DFT results

We ran r2SCAN+rVV10 on a neutral Sc-on-Cu antisite in Sc4ZrCu [P4/mmm] (24-atom cell, from the pure elements) and found that its defect formation energy is 1.78 eV.

When a neutral selenium vacancy defect (Vac_{Se}) (site 3 of 6) in Zn2Cd3MgSe6 [P3m1] (vs. pure elements, 48 atoms/cell) is calculated with PBEsol, the defect formation energy is 2.58 eV.

When a neutral zirconium vacancy defect (Vac_{Zr}) (site 1 of 2) in NbZr3C4 [Cmmm] (vs. pure elements, 32 atoms/cell) is calculated with r2SCAN+SOC, the defect formation energy is 7.64 eV.

We ran MACE-MPA-0 (machine-learned potential) on neutral antisite tantalum on the ruthenium sublattice (Ta_{Ru}) (next to 4 Nb, 5 Ru and 4 Ta) in Ru3NbTaTi [P4mm] (vs. pure elements, 24 atoms/cell) and found that its defect formation energy is 0.55 eV.

We ran r2SCAN on a neutral niobium vacancy defect (Vac_{Nb}) (site 2 of 4) in IrWNb6 [Amm2] (vs. pure elements, 32 atoms/cell) and found that its defect formation energy is 2.44 eV.

When a neutral Ba vacancy in BaSrSi [F-43m] (24-atom cell, from the pure elements) is calculated with N12 (remark: doubtful: it includes the strain energy of another functional's geometry), the defect formation energy is 2.03 eV.

When neutral antisite vanadium on the lithium sublattice (next to 4 Li, 4 N and 2 V) in lithium nitridovanadate [P42/nmc] (vs. pure elements, 48 atoms/cell) is calculated with r2SCAN, the defect formation energy is 1.84 eV.

When a neutral tantalum vacancy defect (Va_{Ta}) in V2Nb3TaC3 [P3m1] (vs. pure elements, 36 atoms/cell) is calculated with HSE06 (remark: doubtful: it includes the strain energy of another functional's geometry), the defect formation energy is 5.24 eV.

When a neutral sodium vacancy defect (Vac_{Na}) (11-fold site) in BaNa4As2 [R-3m] (vs. pure elements, 28 atoms/cell) is calculated with HSE06 (remark: doubtful: it includes the strain energy of another functional's geometry), the defect formation energy is 1.30 eV.

We ran PET-OMat-S (machine-learned potential) on a neutral gold vacancy defect (Vac_{Au}) (site 1 of 4) in Au9PdPt2 [P4/mmm] (vs. pure elements, 24 atoms/cell) and found that its defect formation energy is 0.86 eV.

We ran LAK on a neutral antimony vacancy defect (Vac_{Sb}) (site 2 of 5) in Al4Ga2AsSb5 [P3m1] (vs. pure elements, 36 atoms/cell) (remark: doubtful: it includes the strain energy of another functional's geometry) and found that its defect formation energy is 3.50 eV.

When a neutral zirconium vacancy defect (Vac_{Zr}) in Ti2ZrN3 [P-3m1] (vs. pure elements, 48 atoms/cell) is calculated with GAM (remark: doubtful: it includes the strain energy of another functional's geometry), the defect formation energy is 1.66 eV.

When neutral antisite cadmium on the copper sublattice (Cd_{Cu}) in CdCuLaAs2 [P3m1] (vs. pure elements, 45 atoms/cell) is calculated with PBEsol (remark: doubtful), the defect formation energy is 0.01 eV.

We ran HSE06 on a neutral zinc vacancy defect (Vac_{Zn}) in ZnCu6Pt [P4/mmm] (vs. pure elements, 32 atoms/cell) (remark: doubtful: it includes the strain energy of another functional's geometry) and found that its defect formation energy is 1.41 eV.

When a neutral P-on-Ru antisite in RuFeP2 [Pmc21] (32-atom cell, from the pure elements) is calculated with MACE-MPA-0 (machine-learned potential), the defect formation energy is 2.68 eV.

We ran r2SCAN on a neutral oxygen vacancy defect (Vac_{O}) (next to 3 Bi and 1 Pb) in BiPbO2F [P21/m] (vs. pure elements, 30 atoms/cell) and found that its defect formation energy is 3.84 eV.